- Bi4AsTe4I in C2/m, +3% biaxial strain in the (100) plane: PBE+D3(BJ) distance from iodine to the furthest atom in its first coordination sphere 3.343 Å, out-of-plane strain ε_⊥ for the (100) orientation -3.494 %
- Na6Cl5I in Cmmm, +1.5% biaxial strain in the (001) plane: DFT (PBEsol) distance from iodine to the furthest atom in its first coordination sphere 3.104 Å, out-of-plane strain ε_⊥ for the (001) orientation -0.606 %